DFT results

Sn2HfGeSi2N8 [No. 6] (+1.6% equibiaxial strain in (001)) was studied in DFT-LDA (remark: doubtful), where its harmonic mean of the directional hole effective masses equals 1.420 m_e.

Within TPSS, MoSeTe [No. 186] is found to have a harmonic mean of the directional hole effective masses of 1.142 m_e.

Within GGA-PBE, B2NP [No. 160] is found to have a harmonic mean of the directional hole effective masses of 0.298 m_e.

MgCd3Se4 [No. 38] (uniaxial strain ε = +3% along [100]) was studied in r²SCAN, where its harmonic mean of the directional hole effective masses equals 0.336 m_e, its strain-induced change in total energy equals 3.305 meV atom⁻¹ and its tension-positive uniaxial stress equals 1.291 GPa.

GeSiN2O [P21] (-3% biaxial strain in the (100) plane) was studied in GGA-PBEsol, where its harmonic mean of the directional hole effective masses equals 1.652 m_e.

HfPtSn [F-43m] (on the lattice of TiPtSn) was studied in GGA-PBE, where its harmonic mean of the directional hole effective masses equals 0.417 m_e.

GaScAlInN4 [No. 8] was studied in RPBE, where its harmonic mean of the directional hole effective masses equals 0.617 m_e.

Within DFT-LDA, Cd3ZnSe4 [No. 8] is found to have a harmonic mean of the directional hole effective masses of 0.149 m_e, a G_VRH of 17.20 GPa, an E_Hill of 47.28 GPa, a Poisson's ratio from the Hill-averaged bulk and shear moduli of 0.374 and an aggregate compressional wave velocity V_P of 3.868 km/s.

ZrTi3O8 [No. 1] (+0.5% equibiaxial strain in (001)) was studied in GFN1-xTB (tight binding) (remark: doubtful: it relaxed to a cell whose proportions differ from the given one's by over 8%), where its harmonic mean of the directional hole effective masses equals 1.589 m_e, its strain-induced change in total energy equals -1.550 meV atom⁻¹ and its ⟨σ_∥⟩ (tension positive) equals -2.118 GPa.

BiTaBr8 [No. 10] was studied in PBE+D3(BJ) (remark: doubtful), where its harmonic mean of the directional hole effective masses equals 0.890 m_e.

Within mBJ, ScAlO3 [No. 161] is found to have a harmonic mean of the directional hole effective masses of 1.367 m_e.

Within GGA-PBE, TiO2 [No. 62] (remark: doubtful) is found to have a harmonic mean of the directional hole effective masses of 3.106 m_e. Experiment gives TiO2 (anatase, I41/amd) a hole mass of 0.8 m_e.

Within GFN1-xTB (tight binding), Mo4S7Se [No. 156] (-0.5% equibiaxial strain in (0001)) (remark: doubtful: it relaxed to a cell whose proportions differ from the given one's by over 8%) is found to have a harmonic mean of the directional hole effective masses of 1.099 m_e, a strain-induced change in total energy of 0.493 meV atom⁻¹ and a ⟨σ_∥⟩ (tension positive) of -0.907 GPa.

In3AlO6 [No. 146] was studied in GGA-PBEsol (remark: doubtful), where its harmonic mean of the directional hole effective masses equals 2.502 m_e.

MgHgS10 [No. 12] was studied in GLLB-SC (remark: doubtful), where its harmonic mean of the directional hole effective masses equals 0.713 m_e.

LiBaGaP2 [No. 119] (uniaxial strain ε = +2% along [001]) was studied in PBE+D3, where its harmonic mean of the directional hole effective masses equals 0.247 m_e, its strain-induced change in total energy equals 2.087 meV atom⁻¹ and its tension-positive uniaxial stress equals 1.634 GPa.

W4S3Se5 [No. 6] (strained +1.2% in shear between [010] and [001]) was studied in GFN1-xTB (tight binding), where its harmonic mean of the directional hole effective masses equals 0.724 m_e, its strain-induced change in total energy equals 0.126 meV atom⁻¹ and its tangential stress equals 0.185 GPa.

Within GGA-PBE, Ge2SbScS5 [No. 156] is found to have a harmonic mean of the directional hole effective masses of 1.254 m_e.

SrPbTi2O6 [No. 38] (-2% equibiaxial strain in (001)) was studied in GGA-PBE, where its harmonic mean of the directional hole effective masses equals 0.950 m_e.

Al3PAs2 [No. 44] (uniaxial strain ε = +2% along [010]) was studied in GGA-PBEsol, where its harmonic mean of the directional hole effective masses equals 0.266 m_e, its strain-induced change in total energy equals 2.932 meV atom⁻¹ and its tension-positive uniaxial stress equals 2.120 GPa.

Within GGA-PBE, Mg5Cd2O7 [No. 139] (+3% equibiaxial strain in (001)) is found to have a harmonic mean of the directional hole effective masses of 0.762 m_e, a strain-induced change in total energy of 12.78 meV atom⁻¹ and a ⟨σ_∥⟩ (tension positive) of 5.914 GPa.

CaB2I8 [No. 164] was studied in PBEsol+D3(BJ), where its harmonic mean of the directional hole effective masses equals 2.596 m_e.

MgSn2ZnO4 [No. 99] was studied in PBE+D3(BJ), where its harmonic mean of the directional hole effective masses equals 1.251 m_e.

Within GGA-PBEsol, BeZnSTe [No. 8] is found to have a harmonic mean of the directional hole effective masses of 0.311 m_e.

AlTaO4 [C2/m] (+1.5% biaxial strain in the (001) plane, other dimensions held) was studied in GGA-PBE (remark: doubtful), where its harmonic mean of the directional hole effective masses equals 3.024 m_e.

NaLiSc2Hf4O12 [No. 6] was studied in GGA-PBEsol (remark: doubtful), where its harmonic mean of the directional hole effective masses equals 1.143 m_e.

Within r²SCAN, In2SbAlN4 [I-4] (remark: doubtful: the gap is so narrow that the bands may be inverted) is found to have a harmonic mean of the directional hole effective masses of 1.755 m_e.

GaAlSb2 [No. 8] was studied in GGA-PBEsol, where its harmonic mean of the directional hole effective masses equals 0.112 m_e.

ZnHgH3F [No. 38] was studied in PBE+D3, where its harmonic mean of the directional hole effective masses equals 0.493 m_e.

WMo3S8 [No. 44] was studied in GFN1-xTB (tight binding) (remark: doubtful), where its harmonic mean of the directional hole effective masses equals 1.199 m_e.

Sc3InN4 [No. 166] (+2.4% [0001] uniaxial strain, lateral dimensions fixed) was studied in WC, where its harmonic mean of the directional hole effective masses equals 0.404 m_e.

Zn3S2Se [No. 156] was studied in r²SCAN, where its harmonic mean of the directional hole effective masses equals 0.415 m_e.